{"formula": "rhombohedral HgGe", "sg": "R3̄m, #166", "xc": "r2SCAN+rVV10", "net magnetization [μB/atom]": 0.00}
{"formula": "tetragonal BaAg₂Bi₂", "sg": "P4/nmm, #129", "xc": "r²SCAN", "net magnetization [μB/atom]": 0.00}